PtNiAl3 (P3m1, trigonal)
functional: LDA
density of states within about 0.4 eV of the Fermi level: 0.238 states/eV per atom

CuAuPt2 (P6_3/mmc, hexagonal), Zn_Cu defect, Zn doping level: 25%
functional: HISS
density of states within about 0.4 eV of the Fermi level: 0.322 states/eV per atom

Al2MoNb (P4mm, tetragonal)
functional: r²SCAN
density of states within about 0.4 eV of the Fermi level: 0.652 states/eV per atom
shear modulus (Hill average): 69.02 GPa
Young's modulus (Hill average): 180.4 GPa
energy of mixing from MoAl and NbAl in the P4/nmm structure: -1.102 meV/atom
Poisson's ratio (Hill average): 0.307
longitudinal speed of sound in a polycrystal: 6.314 km/s

ScHfZr2 (P4/mmm), neutral Zr-on-Hf antisite, 32-atom cell
functional: HSE06
density of states within about 0.4 eV of the Fermi level: 1.074 states/eV per atom

PtRh2Fe (P4/mmm, tetragonal), V_Pt⁰ defect, calculated in a cell of 32 atoms
functional: PBEsol
density of states within about 0.4 eV of the Fermi level: 1.070 states/eV per atom
spin polarisation near the Fermi level: 8.14 %
net spin moment of the cell: 31.12 μB
largest spin moment on one atom: 3.129 μB

InCaSrN (Cmcm, orthorhombic), Mg_Ca defect, substituted fraction x = 1/8
functional: HSE06
density of states within about 0.4 eV of the Fermi level: 0.205 states/eV per atom

SnGa2La5 (I4/mcm, tetragonal)
functional: PBEsol
density of states within about 0.4 eV of the Fermi level: 1.224 states/eV per atom

W (Im-3m), Sn substituting for W, 1 in 54
functional: PBEsol
remark: doubtful
density of states within about 0.4 eV of the Fermi level: 0.536 states/eV per atom